Computed values

tiemannite (HgSe), (110)-oriented surface, 8.9 Å film
functional: RPBE
electron affinity (EA): 4.54 eV

SnGe3O8 (C2)
functional: PBE+D3
remark: doubtful: it includes the strain energy of another functional's geometry
E_form: -1.52 eV per atom

NiCuFe₂ (P4/mmm), (110)-oriented surface, 7.1 Å film
functional: PBE
work function: 4.48 eV

ordered W₀.₅Mo₀.₅Se₂ (Pmma), ultrathin sheet, 2 layers
functional: HSE06
electron affinity (EA): 3.74 eV

monoclinic Li2ZrO3 (C2/c), (010) surface, 4.5 Å film
functional: PBEsol
ionization energy: 4.61 eV

Al₄PSbAs₂ (I4̄)
functional: PBEsol
Vickers hardness (empirical model): 5.658 GPa
longitudinal sound velocity vl (polycrystalline): 5.774 km/s
polycrystalline transverse sound velocity: 3.229 km/s
elastic Debye temperature θD: 372.5 K

MgSiO₃ (C2/m)
functional: PBEsol
CBM effective mass: 0.42 m₀

MnFePtNi (P4mm), neutral Ni vacancy, 32-atom cell
functional: r2SCAN
density of states within about 0.4 eV of the Fermi energy: 0.570 states/eV per atom
spin polarization around the Fermi energy: -44.39 %
total spin magnetic moment of the cell: 62.48 μ_B
largest local magnetic moment (spin contribution): 3.753 μ_B

VMn₂PO₇ (Cm)
functional: PBEsol
magnetic moment per atom: 0.91 μB/atom

SnLa₂ (P6₃/mmc)
functional: PET-MAD-S 1.6 (machine-learned potential)
E_form: -0.73 eV per atom

TaSiC₂ (R3m), neutral vacancy on the Si sublattice, 28-atom cell, from the pure elements
functional: PBE
E_form: 3.24 eV

Bi₆Sb₂Se₁₁S, ultrathin sheet
functional: PBEsol+D3(BJ)
remark: doubtful: it includes the strain energy of another functional's geometry
mixing enthalpy ΔH_mix with respect to Bi₃SbSe₆ and Bi₃SbS₆ in the same 2D structure: 3.335 meV atom⁻¹

diamond-cubic Ge, (111)-oriented surface, 13.1 Å film, hydrogen-capped
functional: PET-OMAD-S (machine-learned potential)
surface formation energy with respect to the bulk and H₂ molecules: 0.279 J m⁻²

ordered Mg₀.₈Cd₀.₂S (I4̄m2)
functional: PBEsol
static k value: 7.2

Ga₂SiO₅ (Pnma), neutral vacancy on the Ga sublattice (6-fold site), 32-atom cell, from the pure elements
functional: SevenNet-l3i5 (machine-learned potential)
E_form: 9.78 eV

Ni (Fm-3m)
functional: PET-OMat-S (machine-learned potential)
longitudinal sound velocity vl (polycrystalline): 6.045 km/s
polycrystalline transverse sound velocity: 3.207 km/s
elastic Debye temperature θD: 483.2 K
observed: longitudinal speed of sound 5630 m/s (from measured elastic properties), transverse speed of sound 3 km/s (isotropic), Debye temperature 450 K (fcc)

Zr₂HfN₃ (P3̄m1)
functional: PBE
elastic stiffness c33: 415.6 GPa
elastic stiffness c44: 183.4 GPa
Poisson's ratio from the Hill-averaged bulk and shear moduli: 0.248
longitudinal sound velocity vl (polycrystalline): 7.030 km/s
polycrystalline transverse sound velocity: 4.069 km/s
elastic Debye temperature θD: 587.4 K

WO₃ (Pmmn), Ta incorporated on the W sublattice, under -1% of biaxial strain in the (100) plane, 1 in 8
functional: r2SCAN
largest local magnetic moment (spin contribution): 0.069 μ_B

Cd3Hg3SSe5 (P3m1), Br substituting for Se (site 3 of 5), 1 in 15
functional: PET-MAD-S 1.6 (machine-learned potential)
substitution energy: -0.31 eV

NbLiS₃ (R3c)
functional: PBEsol
computed band gap: 0.79 eV

PbMgO₂ (P4mm)
functional: HSE06@PBE
computed band gap: 2.69 eV

CoICl, sheet
functional: PBE
remark: doubtful
mixing enthalpy ΔH_mix with respect to CoCl₂ and CoI₂ in the same 2D structure: 36.39 meV atom⁻¹

ReMoHfWSe₈ (Pmm2)
functional: PBE+D3(BJ)
remark: doubtful
largest local magnetic moment (spin contribution): 0.157 μ_B

3R-MoSe₂ (R3m), ultrathin sheet, 2 layers
functional: PBE
remark: doubtful
ionization energy: 4.97 eV